Formula & System & Method & Remark & Dipole potential step (upper vacuum relative to lower vacuum) [mV] \\
\hline
bilayer of GaSe-type Ga2SeTe (Se-Ga-Ga-Te from the bottom) on SnSe2 in AbC AbbA stacking & sites lettered from the bottom, anions in capitals, strained to a common lattice & HSE06-D3(BJ) on r2SCAN+rVV10 geometries & not checked against measurements & 377.9 \\
a bilayer of PtSSe (S-Pt-Se from the bottom) in AbC BcA stacking & sites lettered from the bottom, anions in capitals & HSE06-D3(BJ) on r2SCAN+rVV10 geometries & not checked against measurements & 1428.8 \\